First-principles data

crystal; space group; theory; result
Pd3CuGe2; No. 72; DFT-r2SCAN; "n(Ge 4p) per atom summed over filled states 2.8; barycentre of the filled part of the Ge 4p band referenced to the Fermi energy -4.44 eV"
CaLa7Y4; No. 2; DFT-r2SCAN; magnetic moment 0.00 μ_B/atom